formula & symmetry & system & method & remark & shear strain (engineering) at peak stress [%] \\
\hline
Be & P63/mmc & in shear on (0001) along [1-100], other stresses relaxed & DFT-PBEsol & not checked against measurements & 14 \\